Computed values

[ωB97X-D3(BJ)] gaseous NbCl5(thf)⁻, doublet, anion of: pentachloro(tetrahydrofuran)niobium: largest Cl-Nb-O angle = 180 degrees
[rev-vdW-DF2] SiH₃CH₃* splitting into CH₃* and SiH₃* on the (111) facet of C54-TiSi₂, Si-terminated, with 1.7 C₆H₆ per nm² preadsorbed, surface cell area 1.82 nm²: C-Si distance in the transition state (breaking bond) = 2.27 Å, magnitude of the transition state's imaginary frequency (rigid slab) = 147 cm-1, net Bader charge on the adsorbate in the transition state = -0.51 e, zero-point correction to the forward barrier = 0.01 eV
[r2SCAN+rVV10 on rev-vdW-DF2 geometries] bare Ag(111), ordered monolayer of the phosphonic acid C8H19O3P (R-PO(OH)2 → RPO3* + H2, R = octyl), 3.97 molecules per nm², 2 per cell (remark: this kind of calculation missed its lab check; such changes were mostly too negative): change in work function on coating = 0.71 eV
[rev-vdW-DF2 on r2SCAN+rVV10 geometries] OSG network (SiCOH) of composition Si₃₂C₁₆O₄₈H₃₂ whose bridging units are 25% CH₂, reaction Si-C + CH3OH → Si-OCH3 + H-C of one molecule with one Si-C bond, one bond selected for low E_product, r = 1.84 Å, θ(Si–C–X) = 106°/111°/117°, nearest neighbors of attacked Si: 3 O and 1 C, of leaving C: 2 H and 2 Si (remark: barely checked against measurements; the glass is a bond-switching model; probably about 0.2 eV too low, to judge by coupled cluster on molecules): transition-state energy (relative to the free gas and the empty glass) = 1.63 eV, activation barrier (from the molecule's lowest state beside the bond) = 2.27 eV